Computed values

Crystal, Symmetry, System, Theory, Remark, IP [eV]
ordered Cd₀.₅Zn₀.₅Te(11-20) surface, "P3m1, trigonal", 13.3-Å-thick slab, r²SCAN, -, 5.5
Cd2SSe, R3m, "(11-20) surface, 4.3 Å film", GGA-PBEsol, -, 5.9
GeN₄Si₂(0 1 0) surface, "P2₁/m, monoclinic", 7.4-Å-thick slab, PBE+D3(BJ), -, 5.7
magnesium cadmium zinc sulfide MgCdZn₂S₄, "P3m1, trigonal", "(11-20) slab, 5.9-Å-thick slab", r²SCAN, -, 6.3
scacchite (Cl₂Mn), "R-3m, rhombohedral", "two-dimensional structure, layer count 1", rev-vdW-DF2, not the ground state, 6.4
ordered Ge₀.₇₅Sn₀.₂₅(0 1 0) surface, "P2₁/m, monoclinic", "H-passivated thin film, t = 4.1 Å", r²SCAN, -, 5.5
SnSiO4, Pc, "(010) surface, 16.0 Å film", GGA-PBEsol, -, 8.3
ordered Mg₀.₅Zn₀.₅O(11-20) surface, "R-3m, rhombohedral", 6.0-Å-thick slab, GGA-PBEsol, -, 4.9
yttrium chloride YCl₃, "C2/m, monoclinic", "two-dimensional structure, 2 layers thick", LDA, -, 8.4
ordered Ge₀.₇₅Si₀.₂₅(1 1 0) surface, "C2/m, monoclinic", "H-passivated thin film, t = 3.8 Å", GGA-PBEsol, -, 5.5
thallium yttrium sulfide TlYS₂, "R-3m, rhombohedral", "(11-20) slab, 4.0-Å-thick slab", GGA-PBEsol, -, 5.4
ordered InP₀.₄Sb₀.₆(1 0 0) surface, "Imm2, orthorhombic", 8.9-Å-thick slab, GGA-PBEsol, -, 4.8
SSeSn, "P3m1, trigonal", "two-dimensional structure, 2 layers thick", PBE0@PBE, -, 7.1
As2Sb2SeTe4S, -, sheet, GGA-PBEsol, doubtful, 5.4
TaNbMo2O11, R3m, "sheet, 1 layer", LDA, doubtful, 8.7
SSeZr, "P3m1, trigonal", "two-dimensional structure, 4 layers thick", LDA, doubtful, 5.8